First-principles data

According to r²SCAN+rVV10, KLaPt2O6 [C2/m] has a mass density of 6.41 g cm⁻³, an energy above the lowest-energy combination of other phases of 182 meV atom⁻¹ and a cohesive energy per atom of 4.97 eV/atom.

According to DFT (r2SCAN), Hf3Ta2Ge3C [C2/m] has a mass density of 12.94 g cm⁻³, an energy above the lowest-energy combination of other phases of 62 meV atom⁻¹, a cohesive energy per atom of 6.78 eV/atom and a D(EF) of 0.22 per eV per atom.

At the r²SCAN+rVV10 level, KTaS3 [Cmcm] shows a mass density of 4.00 g cm⁻³ and a cohesive energy per atom of 4.99 eV/atom.

According to DFT (r2SCAN), ZnHfN2 [P3m1] has a mass density of 9.37 g cm⁻³, an energy above the lowest-energy combination of other phases of -69 meV atom⁻¹ and a cohesive energy per atom of 5.53 eV/atom.

At the r²SCAN+rVV10 level, NaN3 [R-3m] shows a mass density of 1.93 g cm⁻³ and a cohesive energy per atom of 4.05 eV/atom. Measurements on it find a density of 1.846 g/cm³ (hexagonal, 293 K).

At the DFT (r2SCAN) level, NbPd2Zn [P4/mmm] shows a mass density of 10.27 g cm⁻³, an energy above the lowest-energy combination of other phases of 5 meV atom⁻¹, a cohesive energy per atom of 4.49 eV/atom and a D(EF) of 0.47 per eV per atom.

According to r²SCAN+U, CrReF6 [P-1] has a mass density of 5.39 g cm⁻³ and an energy above the lowest-energy combination of other phases of 128 meV atom⁻¹.

According to DFT (PBE), TaIr2Zn [Fm-3m] has a mass density of 17.08 g cm⁻³, an energy above the lowest-energy combination of other phases of 89 meV atom⁻¹, a cohesive energy per atom of 6.40 eV/atom and a D(EF) of 1.14 per eV per atom.

At the r²SCAN+U level, HeFeF3 [Pm-3m] shows a mass density of 3.36 g cm⁻³.

At the DFT (PBE) level, Sc3ZrAl2Si4 [Amm2] shows a mass density of 3.75 g cm⁻³, an energy above the lowest-energy combination of other phases of 29 meV atom⁻¹, a cohesive energy per atom of 5.06 eV/atom and a D(EF) of 0.46 per eV per atom.

According to DFT (PBE), Eu3O3Br2 [P4/nmm] has a mass density of 6.16 g cm⁻³, an energy above the lowest-energy combination of other phases of -9 meV atom⁻¹, a cohesive energy per atom of 4.89 eV/atom and a D(EF) of 2.00 per eV per atom.

According to DFT (PBE), LuAsO4 [Cmcm] has a mass density of 5.96 g cm⁻³, an energy above the lowest-energy combination of other phases of 68 meV atom⁻¹ and a cohesive energy per atom of 5.52 eV/atom.

At the DFT (r2SCAN) level, KI3 [Amm2] shows a mass density of 3.45 g cm⁻³, an energy above the lowest-energy combination of other phases of 30 meV atom⁻¹ and a cohesive energy per atom of 2.00 eV/atom.

According to DFT (r2SCAN), beta-Zn2V2O7 has a mass density of 4.30 g cm⁻³, an energy above the lowest-energy combination of other phases of 23 meV atom⁻¹ and a cohesive energy per atom of 5.15 eV/atom.

According to DFT (PBE), AgBaPrSe3 [Cmcm] has a mass density of 5.94 g cm⁻³ and an energy above the lowest-energy combination of other phases of -44 meV atom⁻¹.

According to DFT (r2SCAN), NbPd2 [Immm] has a mass density of 10.87 g cm⁻³, an energy above the lowest-energy combination of other phases of -34 meV atom⁻¹, a cohesive energy per atom of 5.31 eV/atom and a D(EF) of 0.58 per eV per atom.